When ScPdAgZn (F-43m) is calculated with PBEsol (remark: without LO-TO splitting), the ω_max(Γ) is 230 cm^-1.
When In₅AlP₄Bi₂ (P3m1) is calculated with PBEsol, the bulk modulus is 53 GPa.